Calculated properties

| Formula | Symmetry | Functional | Result |
|---|---|---|---|
| wurtzite lithium chloride | - | DFT (r2SCAN) | magnetization M 0.00 μB/atom |
| Cu3TaTe4 | P-43m | hybrid DFT (HSE06) | calculated minimum direct band gap 2.32 eV; calculated density 6.69 g/cm^3; energy above the lowest-energy combination of other phases -100 meV per atom |